Simulation summary

- cubic perovskite KCaCl3: r2SCAN+rVV10 formation energy -2.57 eV per atom; vs measured: KCaCl3 (orthorhombic, Pnma): formation enthalpy = -2.5793 eV/atom (298 K)
- CaPo (Fm-3m, No. 225): QSGW with the vertex quasiparticle band gap from QSGW including vertex corrections 3.01 eV, lowest direct QP bandgap (QSGW incl. vertex correction) 3.10 eV
- Cu2NiTeO6 (I212121): r2SCAN+U rigidity modulus 66 GPa, Young's modulus E 174 GPa
- SbPO4 (P21/m, No. 11): HSE06+D3 formation energy -1.96 eV per atom